DFT results

compound & space group & system & theory & result \\
\hline
LaAg2F6 & #12 & - & r²SCAN & magnetisation 0.075 T; spin polarisation at Fermi level -100 % \\
Sc6RuRh5 & Cmmm & - & r²SCAN & states at the Fermi level per eV per atom of its element (Sc 3d) 0.18; states at the Fermi level per eV per atom of its element (Ru 4d) 0.14; states at the Fermi level per eV per atom of its element (Rh 4d) 0.13 \\
Ti5TaC4 & #12 & - & r²SCAN & states at the Fermi level 0.40 per eV per atom \\
Fr2LiGdAt6 & #225 & - & r2SCAN+rVV10 & net moment 0.00 μB per atom \\
CoIr & #187 & Mössbauer hyperfine parameters of 193Ir & r²SCAN & isomer shift against Ir metal (Ir) 0.63 mm/s \\
Mg6PtSn2 & #71 & - & r²SCAN & interband ε2 (0.5 eV) 41; interband ε2 (0.75 eV) 28; interband ε2 (1 eV) 30; interband ε2 (1.25 eV) 31; interband ε2 (1.5 eV) 18; interband ε2 (2 eV) 8.9 \\
MgFeAlCr3O8 & P1 & - & r2SCAN+U & field gradient Vzz (Al) -0.56 ×10²¹ V/m²; field gradient's asymmetry (Al) 0.42; quadrupole coupling size (Al) 2.00 MHz; highest NQR line (Al) 0.580 MHz \\
CaTi2Sb2O & P4/mmm & - & r²SCAN & energy of formation -1.46 eV per atom \\